formula	space group	case	theory	remark	result	measured
hexagonal CdSe	P63/mmc, hexagonal	initialized in the C2/m phase	LDA	-	elastic stiffness coefficient c44 17.51 GPa; VRH Poisson's ratio 0.389	CdSe (P63mc): Poisson's ratio 0.37
tetragonal Sc3AuIn2	P4/mmm, tetragonal	-	MACE-MPA-0 (machine-learned potential)	-	elastic stiffness coefficient c44 49.94 GPa; VRH Poisson's ratio 0.311; vL (polycrystal) 3.727 km s⁻¹; speed of sound (shear waves, polycrystal) 1.950 km s⁻¹; Debye characteristic temperature from elastic data 232.5 K	-
hexagonal Ru7Ir3	P-6m2, hexagonal	-	PET-OMat-S (machine-learned potential)	-	elastic stiffness coefficient c44 141.3 GPa; VRH Poisson's ratio 0.270; vL (polycrystal) 5.953 km s⁻¹; speed of sound (shear waves, polycrystal) 3.342 km s⁻¹; Debye characteristic temperature from elastic data 459.6 K	-
trigonal Ga3Al5N7P	P3m1, trigonal	-	PET-MAD-S 1.6 (machine-learned potential)	-	elastic stiffness coefficient c44 81.88 GPa; VRH Poisson's ratio 0.271; estimated Vickers hardness (empirical correlation) 13.93 GPa; vL (polycrystal) 8.368 km s⁻¹; speed of sound (shear waves, polycrystal) 4.689 km s⁻¹; Debye characteristic temperature from elastic data 684.4 K	-
tetragonal K4Zn4As2BiSb	I4mm, tetragonal	-	PBEsol	-	elastic stiffness coefficient c44 12.83 GPa; VRH Poisson's ratio 0.248; vL (polycrystal) 3.157 km s⁻¹; speed of sound (shear waves, polycrystal) 1.827 km s⁻¹; Debye characteristic temperature from elastic data 203.1 K	-
In3Al4AsBi6	R3m	-	PET-OMAD-S (machine-learned potential)	-	elastic stiffness coefficient c44 18.44 GPa; VRH Poisson's ratio 0.293; vL (polycrystal) 3.291 km s⁻¹; speed of sound (shear waves, polycrystal) 1.782 km s⁻¹; Debye characteristic temperature from elastic data 184.5 K	-
Heusler LuNi2Sn	Fm-3m, cubic	-	LDA	-	elastic stiffness coefficient c44 58.36 GPa; VRH Poisson's ratio 0.345; vL (polycrystal) 4.380 km s⁻¹; speed of sound (shear waves, polycrystal) 2.130 km s⁻¹; Debye characteristic temperature from elastic data 288.0 K	-
trigonal HfTi2SiC4	P3m1, trigonal	-	PET-OMAD-S (machine-learned potential)	-	elastic stiffness coefficient c44 34.30 GPa; VRH Poisson's ratio 0.381; vL (polycrystal) 6.194 km s⁻¹; speed of sound (shear waves, polycrystal) 2.717 km s⁻¹; Debye characteristic temperature from elastic data 389.7 K	-
tetragonal AuGaGeSe4	I-4, tetragonal	-	MACE-MPA-0 (machine-learned potential)	-	elastic stiffness coefficient c44 20.80 GPa; VRH Poisson's ratio 0.297; vL (polycrystal) 2.987 km s⁻¹; speed of sound (shear waves, polycrystal) 1.604 km s⁻¹; Debye characteristic temperature from elastic data 180.2 K	-
trigonal BaTaRhO6	P312, trigonal	-	PBEsol	-	elastic stiffness coefficient c44 32.17 GPa; maximum local spin moment 1.039 μB; VRH Poisson's ratio 0.338; vL (polycrystal) 4.731 km s⁻¹; speed of sound (shear waves, polycrystal) 2.342 km s⁻¹; Debye characteristic temperature from elastic data 316.3 K	-
CrPt4Ag3	I4/mmm	-	MACE-MPA-0 (machine-learned potential)	-	elastic stiffness coefficient c44 66.59 GPa; VRH Poisson's ratio 0.331; vL (polycrystal) 3.884 km s⁻¹; speed of sound (shear waves, polycrystal) 1.952 km s⁻¹; Debye characteristic temperature from elastic data 258.1 K	-
tetragonal CuSiP2	I-42d, tetragonal	-	PET-OMAD-S (machine-learned potential)	-	elastic stiffness coefficient c44 22.04 GPa; VRH Poisson's ratio 0.422	-
trigonal Bi2CF2	P-3m1, trigonal	-	r²SCAN+rVV10	-	elastic stiffness coefficient c44 45.46 GPa; VRH Poisson's ratio 0.333	-
FeRhAg	P4/nmm	-	MACE-MPA-0 (machine-learned potential)	not the ground state	elastic stiffness coefficient c44 62.14 GPa; VRH Poisson's ratio 0.330; vL (polycrystal) 4.433 km s⁻¹; speed of sound (shear waves, polycrystal) 2.235 km s⁻¹; Debye characteristic temperature from elastic data 303.0 K	-
tetragonal TiFe2Sn	P4/mmm, tetragonal	-	PBEsol	-	elastic stiffness coefficient c44 117.3 GPa; VRH Poisson's ratio 0.266; vL (polycrystal) 6.348 km s⁻¹; speed of sound (shear waves, polycrystal) 3.586 km s⁻¹; Debye characteristic temperature from elastic data 500.9 K	-
PbBiPO6	P312	-	SevenNet-0 (machine-learned potential)	-	elastic stiffness coefficient c44 34.59 GPa; VRH Poisson's ratio 0.347; vL (polycrystal) 4.684 km s⁻¹; speed of sound (shear waves, polycrystal) 2.266 km s⁻¹; Debye characteristic temperature from elastic data 313.8 K	-